Relaxed structures from a DFT study of V on Al's site at the threading edge (a-type) dislocation in AlN (P63mc)

They can include metastable forms and reference structures, such as a clean host or a free molecule. Learned potentials proposed many of the starting structures, and made any amorphous part.

The defect in the perfect supercell (Al335N336V, charge +2), relaxed in r2SCAN:
672
Lattice="17.088 -18.8346 0 20.1949 18.8346 0 0 0 9.9566" pbc="T T T"
Al 15.479 -14.318 0.013
Al 18.697 -14.318 0.013
Al 1.554 -0.961 0.013
Al 35.729 -0.962 0.013
Al 3.163 1.826 0.013
Al 34.12 1.826 0.013
N 17.088 -17.041 1.807
N 15.533 -14.353 1.893
N 18.643 -14.352 1.893
N 21.746 -14.352 1.889
N 10.875 -11.66 1.885
N 13.982 -11.662 1.887
N 17.088 -11.664 1.891
N 20.194 -11.662 1.887
N 23.301 -11.661 1.884
N 9.321 -8.969 1.882
N 12.428 -8.97 1.883
N 15.535 -8.971 1.885
N 18.641 -8.971 1.885
N 21.748 -8.97 1.883
N 24.855 -8.969 1.881
N 7.767 -6.277 1.883
N 10.874 -6.279 1.882
N 13.981 -6.279 1.882
N 17.088 -6.279 1.881
N 20.195 -6.279 1.881
N 23.302 -6.279 1.88
N 26.409 -6.278 1.88
N 29.517 -6.277 1.881
N 6.212 -3.586 1.885
N 9.32 -3.587 1.882
N 12.427 -3.588 1.881
N 15.534 -3.588 1.88
N 18.641 -3.588 1.879
N 21.749 -3.588 1.879
N 24.856 -3.588 1.88
N 27.963 -3.587 1.882
N 31.071 -3.586 1.885
N 1.551 -0.897 1.893
N 4.657 -0.895 1.892
N 7.765 -0.896 1.885
N 10.873 -0.897 1.881
N 13.981 -0.897 1.879
N 17.088 -0.897 1.879
N 20.195 -0.897 1.878
N 23.302 -0.897 1.879
N 26.41 -0.896 1.881
N 29.518 -0.896 1.885
N 32.626 -0.895 1.891
N 35.732 -0.897 1.893
N 3.106 1.796 1.893
N 6.211 1.794 1.887
N 9.319 1.794 1.883
N 12.427 1.794 1.88
N 15.534 1.794 1.878
N 18.642 1.794 1.878
N 21.749 1.794 1.878
N 24.856 1.794 1.88
N 27.964 1.794 1.883
N 31.072 1.794 1.887
N 34.178 1.796 1.893
N 7.766 4.484 1.884
N 10.874 4.485 1.881
N 13.981 4.485 1.879
N 17.088 4.485 1.878
N 20.195 4.485 1.878
N 23.302 4.485 1.879
N 26.41 4.485 1.881
N 29.517 4.484 1.885
N 32.625 4.483 1.889
N 9.32 7.175 1.881
N 12.428 7.175 1.88
N 15.535 7.176 1.879
N 18.642 7.176 1.879
N 21.749 7.176 1.88
N 24.856 7.176 1.881
N 27.963 7.175 1.882
N 10.874 9.866 1.88
N 13.982 9.867 1.88
N 17.088 9.867 1.881
N 20.195 9.867 1.881
N 23.302 9.867 1.881
N 26.409 9.866 1.882
N 15.536 12.558 1.883
N 18.642 12.558 1.884
N 21.748 12.558 1.884
N 24.854 12.558 1.883
N 17.09 15.249 1.887
N 23.3 15.249 1.887
N 20.195 15.251 1.889
Al 13.964 -15.237 2.495
Al 17.088 -15.185 2.494
Al 20.212 -15.237 2.495
Al 12.42 -12.548 2.479
Al 15.53 -12.533 2.487
Al 18.647 -12.533 2.487
Al 21.757 -12.548 2.478
Al 10.871 -9.861 2.473
Al 13.979 -9.856 2.476
Al 17.089 -9.853 2.477
Al 20.198 -9.856 2.475
Al 23.306 -9.861 2.473
Al 26.411 -9.864 2.47
Al 9.322 -7.174 2.472
Al 12.428 -7.171 2.472
Al 15.535 -7.169 2.472
Al 18.643 -7.168 2.472
Al 21.75 -7.17 2.471
Al 24.856 -7.173 2.47
Al 27.961 -7.176 2.47
Al 4.667 -4.491 2.476
Al 7.772 -4.487 2.473
Al 10.877 -4.484 2.471
Al 13.983 -4.481 2.47
Al 17.089 -4.48 2.47
Al 20.195 -4.481 2.469
Al 23.301 -4.483 2.469
Al 26.406 -4.485 2.47
Al 29.511 -4.488 2.472
Al 3.124 -1.81 2.487
Al 6.225 -1.799 2.477
Al 9.327 -1.795 2.472
Al 12.431 -1.793 2.47
Al 15.536 -1.792 2.469
Al 18.642 -1.792 2.468
Al 21.747 -1.793 2.468
Al 24.852 -1.794 2.469
Al 27.956 -1.796 2.472
Al 31.058 -1.8 2.477
Al 34.158 -1.81 2.487
Al 1.607 0.866 2.495
Al 4.683 0.89 2.487
Al 7.778 0.895 2.475
Al 10.88 0.897 2.471
Al 13.984 0.897 2.469
Al 17.089 0.898 2.468
Al 20.194 0.897 2.468
Al 23.299 0.897 2.468
Al 26.404 0.896 2.471
Al 29.505 0.895 2.475
Al 32.6 0.89 2.487
Al 35.676 0.866 2.495
Al 6.226 3.591 2.478
Al 9.328 3.589 2.472
Al 12.431 3.588 2.469
Al 15.536 3.587 2.468
Al 18.641 3.587 2.468
Al 21.747 3.587 2.468
Al 24.852 3.587 2.47
Al 27.956 3.588 2.473
Al 31.058 3.59 2.479
Al 7.773 6.282 2.473
Al 10.878 6.279 2.47
Al 13.983 6.277 2.469
Al 17.088 6.276 2.468
Al 20.194 6.276 2.469
Al 23.3 6.277 2.469
Al 26.405 6.278 2.471
Al 29.51 6.281 2.474
Al 12.428 8.968 2.47
Al 15.534 8.966 2.47
Al 18.641 8.965 2.47
Al 21.748 8.965 2.47
Al 24.855 8.967 2.471
Al 27.961 8.969 2.471
Al 13.979 11.656 2.471
Al 17.086 11.653 2.472
Al 20.195 11.652 2.473
Al 23.303 11.654 2.473
Al 26.411 11.657 2.472
Al 15.528 14.343 2.475
Al 18.638 14.339 2.478
Al 21.752 14.339 2.479
Al 20.195 17.021 2.495
N 17.088 -15.255 4.376
N 13.983 -15.248 4.388
N 20.194 -15.248 4.388
N 12.43 -12.557 4.378
N 15.536 -12.561 4.383
N 18.64 -12.561 4.383
N 21.747 -12.557 4.377
N 10.875 -9.866 4.373
N 13.982 -9.868 4.375
N 17.088 -9.868 4.376
N 20.194 -9.868 4.375
N 23.301 -9.866 4.372
N 26.408 -9.866 4.37
N 9.321 -7.175 4.371
N 12.428 -7.176 4.371
N 15.535 -7.176 4.372
N 18.641 -7.176 4.371
N 21.748 -7.176 4.37
N 24.855 -7.175 4.37
N 27.962 -7.175 4.37
N 4.659 -4.482 4.375
N 7.767 -4.483 4.372
N 10.874 -4.484 4.371
N 13.981 -4.485 4.37
N 17.088 -4.485 4.369
N 20.195 -4.485 4.369
N 23.302 -4.485 4.369
N 26.409 -4.484 4.37
N 29.517 -4.483 4.372
N 3.104 -1.79 4.383
N 6.212 -1.792 4.376
N 9.32 -1.793 4.372
N 12.427 -1.794 4.369
N 15.534 -1.794 4.368
N 18.641 -1.794 4.368
N 21.749 -1.794 4.368
N 24.856 -1.794 4.369
N 27.964 -1.793 4.371
N 31.071 -1.792 4.376
N 34.179 -1.79 4.383
N 1.546 0.901 4.376
N 4.656 0.898 4.383
N 7.765 0.897 4.375
N 10.873 0.897 4.37
N 13.981 0.897 4.368
N 17.088 0.897 4.367
N 20.195 0.897 4.367
N 23.302 0.897 4.368
N 26.41 0.897 4.37
N 29.519 0.897 4.375
N 32.627 0.898 4.383
N 35.737 0.901 4.376
N 6.212 3.587 4.377
N 9.32 3.587 4.372
N 12.427 3.587 4.369
N 15.534 3.588 4.368
N 18.642 3.588 4.367
N 21.749 3.588 4.368
N 24.856 3.588 4.369
N 27.964 3.587 4.372
N 31.071 3.587 4.377
N 7.766 6.278 4.373
N 10.873 6.278 4.37
N 13.981 6.279 4.368
N 17.088 6.279 4.368
N 20.195 6.279 4.368
N 23.302 6.279 4.369
N 26.41 6.278 4.37
N 29.517 6.278 4.373
N 12.427 8.969 4.369
N 15.534 8.97 4.369
N 18.642 8.97 4.37
N 21.749 8.97 4.37
N 24.856 8.97 4.37
N 27.963 8.969 4.371
N 13.981 11.661 4.371
N 17.088 11.661 4.372
N 20.195 11.661 4.373
N 23.302 11.661 4.372
N 26.409 11.661 4.372
N 15.536 14.353 4.375
N 18.642 14.353 4.377
N 21.748 14.353 4.377
N 20.195 17.043 4.388
Al 17.088 -17.041 4.962
Al 15.523 -14.339 4.97
Al 18.653 -14.339 4.97
Al 21.763 -14.341 4.97
Al 10.867 -11.654 4.964
Al 13.974 -11.651 4.968
Al 20.203 -11.65 4.968
Al 23.309 -11.654 4.963
Al 17.088 -11.648 4.97
Al 9.319 -8.967 4.961
Al 12.425 -8.964 4.962
Al 15.534 -8.961 4.964
Al 18.643 -8.961 4.963
Al 21.752 -8.963 4.962
Al 24.858 -8.966 4.96
Al 7.769 -6.279 4.961
Al 10.875 -6.277 4.96
Al 13.981 -6.274 4.96
Al 17.089 -6.273 4.96
Al 20.196 -6.274 4.96
Al 23.303 -6.276 4.959
Al 26.408 -6.278 4.959
Al 29.514 -6.281 4.96
Al 6.219 -3.592 4.964
Al 9.324 -3.588 4.961
Al 12.43 -3.586 4.959
Al 15.536 -3.585 4.958
Al 18.642 -3.585 4.958
Al 21.748 -3.585 4.958
Al 24.854 -3.587 4.958
Al 27.959 -3.589 4.96
Al 31.064 -3.592 4.963
Al 1.557 -0.912 4.97
Al 4.67 -0.902 4.97
Al 7.775 -0.898 4.964
Al 10.879 -0.897 4.96
Al 13.983 -0.896 4.958
Al 17.089 -0.895 4.957
Al 20.195 -0.896 4.957
Al 23.3 -0.896 4.958
Al 26.405 -0.897 4.96
Al 29.508 -0.899 4.963
Al 32.613 -0.903 4.97
Al 35.726 -0.912 4.97
Al 3.122 1.799 4.97
Al 6.226 1.796 4.968
Al 9.328 1.795 4.962
Al 12.431 1.794 4.958
Al 15.536 1.794 4.957
Al 18.642 1.794 4.957
Al 21.747 1.794 4.957
Al 24.852 1.794 4.958
Al 27.955 1.794 4.962
Al 31.057 1.795 4.968
Al 34.161 1.798 4.97
Al 7.776 4.488 4.963
Al 10.879 4.486 4.959
Al 13.984 4.484 4.958
Al 17.089 4.484 4.957
Al 20.194 4.483 4.957
Al 23.299 4.484 4.958
Al 26.404 4.485 4.96
Al 29.507 4.487 4.963
Al 32.608 4.493 4.97
Al 9.325 7.177 4.96
Al 12.43 7.175 4.958
Al 15.535 7.173 4.958
Al 18.641 7.172 4.958
Al 21.747 7.172 4.958
Al 24.853 7.174 4.959
Al 27.958 7.176 4.961
Al 10.875 9.866 4.959
Al 13.981 9.863 4.959
Al 17.087 9.861 4.959
Al 20.194 9.86 4.96
Al 23.302 9.861 4.96
Al 26.408 9.864 4.96
Al 18.64 12.547 4.963
Al 21.749 12.547 4.963
Al 15.532 12.551 4.962
Al 24.857 12.551 4.962
Al 17.084 15.236 4.968
Al 20.195 15.23 4.97
Al 23.306 15.236 4.968
N 17.088 -17.041 6.873
N 15.539 -14.356 6.879
N 18.637 -14.355 6.879
N 21.747 -14.351 6.869
N 10.875 -11.66 6.864
N 13.983 -11.663 6.868
N 17.088 -11.662 6.869
N 20.193 -11.663 6.868
N 23.301 -11.66 6.863
N 9.321 -8.969 6.861
N 12.428 -8.97 6.862
N 15.535 -8.971 6.863
N 18.641 -8.971 6.863
N 21.748 -8.97 6.861
N 24.855 -8.969 6.86
N 7.767 -6.278 6.861
N 10.874 -6.279 6.86
N 13.981 -6.279 6.86
N 17.088 -6.279 6.86
N 20.195 -6.279 6.859
N 23.302 -6.279 6.859
N 26.409 -6.278 6.859
N 29.517 -6.277 6.86
N 6.212 -3.586 6.864
N 9.32 -3.587 6.861
N 12.427 -3.588 6.859
N 15.534 -3.588 6.858
N 18.641 -3.588 6.858
N 21.749 -3.588 6.857
N 24.856 -3.588 6.858
N 27.963 -3.587 6.86
N 31.071 -3.586 6.863
N 1.551 -0.89 6.879
N 4.658 -0.895 6.869
N 7.765 -0.896 6.863
N 10.873 -0.897 6.86
N 13.981 -0.897 6.858
N 17.088 -0.897 6.857
N 20.195 -0.897 6.857
N 23.302 -0.897 6.857
N 26.41 -0.896 6.859
N 29.518 -0.896 6.863
N 32.625 -0.895 6.869
N 35.732 -0.891 6.879
N 3.1 1.793 6.879
N 6.21 1.794 6.868
N 9.319 1.794 6.861
N 12.427 1.794 6.858
N 15.534 1.794 6.857
N 18.642 1.794 6.856
N 21.749 1.794 6.857
N 24.856 1.794 6.858
N 27.964 1.794 6.861
N 31.073 1.794 6.868
N 34.183 1.793 6.879
N 7.766 4.484 6.863
N 10.874 4.485 6.859
N 13.981 4.485 6.857
N 17.088 4.485 6.857
N 20.195 4.485 6.857
N 23.302 4.485 6.858
N 26.41 4.485 6.86
N 29.517 4.484 6.863
N 32.624 4.484 6.869
N 9.32 7.175 6.86
N 12.428 7.175 6.858
N 15.535 7.176 6.857
N 18.642 7.176 6.858
N 21.749 7.176 6.858
N 24.856 7.176 6.859
N 27.963 7.175 6.861
N 10.874 9.866 6.859
N 13.982 9.867 6.859
N 17.088 9.867 6.859
N 20.195 9.867 6.86
N 23.302 9.867 6.86
N 26.409 9.867 6.86
N 15.536 12.558 6.861
N 18.642 12.558 6.863
N 21.748 12.558 6.863
N 24.854 12.558 6.862
N 20.195 15.249 6.869
N 17.09 15.251 6.868
N 23.3 15.251 6.868
Al 17.088 -15.24 7.401
Al 26.411 -9.864 7.449
Al 9.322 -7.174 7.45
Al 12.428 -7.171 7.45
Al 15.535 -7.169 7.45
Al 18.642 -7.168 7.45
Al 21.75 -7.17 7.449
Al 24.856 -7.173 7.448
Al 27.961 -7.176 7.448
Al 10.877 -4.484 7.449
Al 13.983 -4.481 7.448
Al 17.089 -4.48 7.448
Al 20.195 -4.481 7.447
Al 23.301 -4.483 7.447
Al 26.406 -4.485 7.448
Al 29.511 -4.488 7.45
Al 12.431 -1.793 7.448
Al 15.536 -1.792 7.447
Al 18.642 -1.792 7.446
Al 21.747 -1.793 7.446
Al 24.852 -1.794 7.448
Al 27.956 -1.796 7.45
Al 1.56 0.893 7.401
Al 10.879 0.897 7.449
Al 13.984 0.897 7.447
Al 17.089 0.898 7.446
Al 20.194 0.897 7.446
Al 23.299 0.897 7.447
Al 26.404 0.896 7.449
Al 35.723 0.893 7.401
Al 12.431 3.588 7.448
Al 15.536 3.587 7.446
Al 18.641 3.587 7.446
Al 21.747 3.587 7.446
Al 24.852 3.587 7.448
Al 10.878 6.279 7.448
Al 13.983 6.277 7.447
Al 17.088 6.276 7.447
Al 20.194 6.276 7.447
Al 23.3 6.277 7.448
Al 26.405 6.278 7.449
Al 12.428 8.968 7.448
Al 15.534 8.966 7.448
Al 18.641 8.965 7.448
Al 21.748 8.965 7.449
Al 24.855 8.967 7.449
Al 27.961 8.97 7.45
Al 13.979 11.656 7.449
Al 26.41 11.657 7.45
Al 13.967 -15.239 7.454
Al 20.209 -15.239 7.454
Al 12.421 -12.548 7.455
Al 15.533 -12.541 7.454
Al 18.644 -12.541 7.454
Al 21.756 -12.548 7.454
Al 10.872 -9.861 7.451
Al 13.979 -9.857 7.452
Al 17.089 -9.854 7.454
Al 20.198 -9.857 7.452
Al 23.305 -9.861 7.45
Al 4.666 -4.49 7.452
Al 7.772 -4.487 7.451
Al 3.119 -1.803 7.454
Al 6.223 -1.798 7.454
Al 9.327 -1.795 7.45
Al 31.059 -1.799 7.454
Al 34.163 -1.803 7.454
Al 4.675 0.891 7.454
Al 7.777 0.895 7.452
Al 29.507 0.895 7.452
Al 32.608 0.891 7.454
Al 6.225 3.59 7.454
Al 9.328 3.588 7.45
Al 27.956 3.588 7.45
Al 31.058 3.589 7.454
Al 7.773 6.282 7.451
Al 29.51 6.281 7.452
Al 17.085 11.653 7.45
Al 20.195 11.653 7.451
Al 23.304 11.654 7.451
Al 15.528 14.344 7.452
Al 18.638 14.34 7.454
Al 21.752 14.34 7.454
Al 20.195 17.025 7.454
N 26.408 -9.866 9.348
N 9.321 -7.175 9.35
N 12.429 -7.176 9.35
N 15.535 -7.176 9.35
N 18.641 -7.176 9.35
N 21.747 -7.176 9.349
N 24.855 -7.175 9.348
N 27.962 -7.175 9.348
N 10.874 -4.485 9.349
N 13.981 -4.485 9.348
N 17.088 -4.485 9.347
N 20.195 -4.485 9.347
N 23.302 -4.485 9.347
N 26.409 -4.484 9.348
N 29.516 -4.483 9.35
N 12.427 -1.794 9.348
N 15.534 -1.794 9.346
N 18.641 -1.794 9.346
N 21.749 -1.794 9.346
N 24.856 -1.794 9.347
N 27.964 -1.794 9.35
N 10.873 0.897 9.348
N 13.981 0.897 9.347
N 17.088 0.897 9.346
N 20.195 0.897 9.346
N 23.303 0.897 9.346
N 26.41 0.897 9.348
N 9.319 3.587 9.35
N 12.427 3.587 9.347
N 15.534 3.588 9.346
N 18.642 3.588 9.346
N 21.749 3.588 9.346
N 24.856 3.588 9.347
N 10.873 6.278 9.348
N 13.981 6.279 9.347
N 17.088 6.279 9.346
N 20.195 6.279 9.347
N 23.303 6.279 9.347
N 26.41 6.278 9.349
N 12.427 8.969 9.348
N 15.534 8.97 9.348
N 18.642 8.97 9.348
N 21.749 8.97 9.348
N 24.856 8.97 9.349
N 27.963 8.969 9.35
N 13.981 11.661 9.349
N 26.409 11.661 9.35
N 17.088 -15.305 9.382
N 13.981 -15.247 9.358
N 20.195 -15.247 9.358
N 12.431 -12.557 9.355
N 15.541 -12.566 9.357
N 18.635 -12.566 9.357
N 21.745 -12.557 9.355
N 10.876 -9.866 9.351
N 13.984 -9.868 9.352
N 17.088 -9.87 9.354
N 20.192 -9.868 9.352
N 23.3 -9.866 9.35
N 4.66 -4.481 9.352
N 7.767 -4.483 9.351
N 3.102 -1.783 9.357
N 6.21 -1.792 9.354
N 9.319 -1.794 9.35
N 31.073 -1.792 9.354
N 34.181 -1.783 9.357
N 1.503 0.926 9.382
N 4.649 0.896 9.357
N 7.764 0.896 9.352
N 29.519 0.896 9.352
N 32.634 0.896 9.357
N 35.78 0.926 9.383
N 6.212 3.585 9.355
N 27.964 3.587 9.35
N 31.071 3.585 9.355
N 7.765 6.277 9.351
N 29.518 6.277 9.351
N 17.088 11.662 9.35
N 20.195 11.662 9.351
N 23.303 11.661 9.351
N 15.535 14.354 9.352
N 18.64 14.353 9.355
N 21.75 14.353 9.355
N 20.195 17.041 9.358
V 17.088 -17.041 9.935
Al 21.772 -14.336 9.948
Al 10.867 -11.653 9.942
Al 23.31 -11.652 9.941
Al 13.973 -11.647 9.945
Al 20.204 -11.646 9.945
Al 9.319 -8.967 9.939
Al 12.425 -8.963 9.94
Al 15.534 -8.961 9.942
Al 18.643 -8.96 9.942
Al 21.752 -8.963 9.94
Al 24.858 -8.966 9.938
Al 7.769 -6.279 9.939
Al 10.875 -6.277 9.939
Al 13.982 -6.274 9.939
Al 17.089 -6.273 9.938
Al 20.196 -6.274 9.938
Al 23.302 -6.276 9.937
Al 26.408 -6.278 9.937
Al 29.514 -6.281 9.938
Al 6.22 -3.592 9.942
Al 9.325 -3.588 9.939
Al 12.43 -3.586 9.937
Al 15.536 -3.585 9.937
Al 18.642 -3.585 9.936
Al 21.748 -3.586 9.936
Al 24.853 -3.587 9.937
Al 27.958 -3.589 9.939
Al 31.063 -3.592 9.942
Al 7.775 -0.899 9.942
Al 10.879 -0.897 9.938
Al 13.983 -0.896 9.936
Al 17.089 -0.895 9.935
Al 20.195 -0.896 9.935
Al 23.3 -0.896 9.936
Al 26.404 -0.898 9.938
Al 29.508 -0.9 9.942
Al 6.23 1.796 9.945
Al 9.328 1.794 9.94
Al 12.431 1.794 9.937
Al 15.536 1.794 9.935
Al 18.642 1.794 9.935
Al 21.747 1.794 9.935
Al 24.852 1.794 9.937
Al 27.955 1.794 9.94
Al 31.053 1.795 9.945
Al 7.778 4.488 9.941
Al 10.879 4.486 9.938
Al 13.983 4.484 9.936
Al 17.089 4.484 9.935
Al 20.194 4.483 9.935
Al 23.299 4.484 9.936
Al 26.404 4.485 9.938
Al 29.505 4.487 9.942
Al 32.599 4.498 9.948
Al 9.325 7.177 9.938
Al 12.43 7.175 9.937
Al 15.535 7.173 9.936
Al 18.641 7.172 9.936
Al 21.747 7.172 9.937
Al 24.853 7.174 9.937
Al 27.958 7.176 9.939
Al 10.875 9.866 9.937
Al 13.981 9.863 9.937
Al 17.087 9.861 9.938
Al 20.194 9.86 9.938
Al 23.302 9.861 9.938
Al 26.408 9.864 9.939
Al 18.639 12.546 9.942
Al 21.75 12.546 9.942
Al 15.532 12.55 9.94
Al 24.858 12.551 9.94
Al 17.081 15.233 9.945
Al 20.195 15.22 9.948
Al 23.308 15.233 9.945
Al 17.088 -11.646 9.951
Al 4.672 -0.903 9.951
Al 32.611 -0.904 9.951
